We ran B2GP-PLYP-D3(BJ)//ωB97X-D3(BJ) on the gas-phase dissociative ionization e⁻ + MoOCl(NEtMe) → MoOCl + NEtMe⁺ (rearranged) + 2 e⁻ (remark: not checked against measurements; a ground state's spin is unsure) and found that its minimum energy thermochemically required for the reaction at 0 K is 8.69 eV.
We ran CCSD(T)//ωB97X-D3(BJ) on the gas-phase DEA pathway of MoOCl(OH) with MoOCl⁻ as the ionic fragment and OH as the neutral fragment (remark: not checked against measurements; some of this molecule's thresholds have a large triples correction; a ground state's spin is unsure) and found that its minimum energy thermochemically required for the reaction at 0 K is 3.04 eV.
We ran PBE0-D3(BJ)//ωB97X-D3(BJ) on the gas-phase ion-pair formation e⁻ + Ir(NMe2) → Ir⁻ + NMe2⁺ + e⁻ (remark: not checked against measurements; a ground state's spin is unsure; the ion is taken intact, though it has a lower isomer) and found that its minimum energy thermochemically required for the reaction at 0 K is 10.00 eV.
We ran CCSD(T)//ωB97X-D3(BJ) on the gas-phase dissociative electron attachment e⁻ + SiH3Et → SiH2Et⁻ + H (remark: not checked against measurements) and found that its minimum energy thermochemically required for the reaction at 0 K is 2.71 eV.
When dissociative ionization of gaseous SnF$_4$(C$_2$H$_4$) to SnF$_4$⁺ + C$_2$H$_4$ + 2e⁻ by electron impact is calculated with r²SCAN-D4//ωB97X-D3(BJ) (remark: not checked against measurements), the minimum energy thermochemically required for the reaction at 0 K is 14.04 eV.
When the gas-phase ion-pair formation e⁻ + MoO2Br → MoOBr⁺ + O⁻ + e⁻ is calculated with ωB97M-V//ωB97X-D3(BJ) (remark: not checked against measurements; unsure, as CCSD(T) disagrees), the minimum energy thermochemically required for the reaction at 0 K is 12.74 eV.
We ran CCSD(T)//ωB97X-D3(BJ) on the gas-phase dissociative electron attachment e⁻ + HOCH2CH2OH → CH2CH2OH⁻ + OH (parent molecule: ethylene glycol) (remark: not checked against measurements) and found that its minimum energy thermochemically required for the reaction at 0 K is 3.39 eV.
When the gas-phase electron-impact dissociative ionization AuCl$_3$ + e⁻ → Cl⁺ + AuCl$_2$ + 2e⁻ is calculated with r²SCAN-D4//ωB97X-D3(BJ) (remark: not checked against measurements), the minimum energy thermochemically required for the reaction at 0 K is 14.35 eV.
When the gas-phase dissociative electron attachment e⁻ + InCl2(OMe) → InCl(OMe)⁻ + Cl is calculated with r²SCAN-D4//ωB97X-D3(BJ) (remark: not checked against measurements), the minimum energy thermochemically required for the reaction at 0 K is 0.77 eV.
We ran CCSD(T)//ωB97X-D3(BJ) on the gas-phase ion-pair formation e⁻ + SeMe(SMe) → Se(SMe)⁻ + CH3⁺ + e⁻ (remark: not checked against measurements) and found that its minimum energy thermochemically required for the reaction at 0 K is 10.23 eV.
When the gas-phase DEA reaction H$_2$Se + e⁻ → SeH + H⁻ is calculated with PBE0-D3(BJ)//ωB97X-D3(BJ) (remark: not checked against measurements), the minimum energy thermochemically required for the reaction at 0 K is 2.65 eV.
We ran CCSD(T)//ωB97X-D3(BJ) on the gas-phase dissociative ionization e⁻ + B(allyl)Cl2 → BCl2 + allyl⁺ + 2 e⁻ (remark: not checked against measurements) and found that its minimum energy thermochemically required for the reaction at 0 K is 11.91 eV.
When the gas-phase dissociative ionization e⁻ + Cr(CO)3 → Cr(CO)2 + CO⁺ + 2 e⁻ is calculated with B2GP-PLYP-D3(BJ)//ωB97X-D3(BJ) (remark: not checked against measurements; a ground state's spin is unsure), the minimum energy thermochemically required for the reaction at 0 K is 15.38 eV.
We ran PBE0-D3(BJ)//ωB97X-D3(BJ) on the electron-impact fragmentation of MoO$_2$(NH$_2$) gas into the positive ion MoO$_2$⁺ and the negative ion NH$_2$⁻ (remark: not checked against measurements) and found that its minimum energy thermochemically required for the reaction at 0 K is 12.27 eV.
We ran r²SCAN-D4//ωB97X-D3(BJ) on dissociative ionization of gaseous HfF$_2$(OH)$_2$ to HfF$_2$(OH)⁺ + OH + 2e⁻ by electron impact (remark: not checked against measurements) and found that its minimum energy thermochemically required for the reaction at 0 K is 13.07 eV.
We ran B2GP-PLYP-D3(BJ)//ωB97X-D3(BJ) on the gas-phase dissociative ionization e⁻ + Ni(MeCp)F → NiF + MeCp⁺ + 2 e⁻ (remark: not checked against measurements; a ground state's spin is unsure) and found that its minimum energy thermochemically required for the reaction at 0 K is 10.99 eV.
When the gas-phase dissociative electron attachment e⁻ + In(iPr)2 → In(iPr) + iPr⁻ is calculated with PBE0-D3(BJ)//ωB97X-D3(BJ) (remark: not checked against measurements), the minimum energy thermochemically required for the reaction at 0 K is 1.15 eV.
We ran PBE0-D3(BJ)//ωB97X-D3(BJ) on the gas-phase dissociative electron attachment e⁻ + Si(SiMe3)F3 → SiF3 + SiMe3⁻ (remark: not checked against measurements) and found that its minimum energy thermochemically required for the reaction at 0 K is 2.91 eV.
When the gas-phase dissociative electron attachment e⁻ + TaCl2Br2 → TaClBr2⁻ + Cl is calculated with r²SCAN-D4//ωB97X-D3(BJ) (remark: not checked against measurements), the minimum energy thermochemically required for the reaction at 0 K is 3.01 eV.
We ran B2GP-PLYP-D3(BJ)//ωB97X-D3(BJ) on the gas-phase dissociative electron attachment e⁻ + Zr(NMe2)4 → Zr(NMe2)3⁻ + NMe2 (remark: not checked against measurements) and found that its minimum energy thermochemically required for the reaction at 0 K is 3.67 eV.
When the Br-loss channel forming RuClBr$_2$⁻ in DEA to gaseous RuClBr$_3$ is calculated with PBE0-D3(BJ)//ωB97X-D3(BJ) (remark: not checked against measurements), the minimum energy thermochemically required for the reaction at 0 K is -1.60 eV.
When the gas-phase ion-pair dissociation e⁻ + CF3OCHF2 → CF3OCF2⁺ + H⁻ + e⁻ (parent molecule: difluoromethyl trifluoromethyl ether) is calculated with B2GP-PLYP-D3(BJ)//ωB97X-D3(BJ) (remark: not checked against measurements), the minimum energy thermochemically required for the reaction at 0 K is 11.99 eV.
When the gas-phase dissociative ionization e⁻ + SeCl(NCO) → Se(NCO)⁺ + Cl + 2 e⁻ is calculated with r²SCAN-D4//ωB97X-D3(BJ) (remark: not checked against measurements), the minimum energy thermochemically required for the reaction at 0 K is 11.46 eV.
When the gas-phase dissociative electron attachment e⁻ + AlH2(NiPr2) → AlH(NiPr2) + H⁻ is calculated with PBE0-D3(BJ)//ωB97X-D3(BJ) (remark: not checked against measurements), the minimum energy thermochemically required for the reaction at 0 K is 2.83 eV.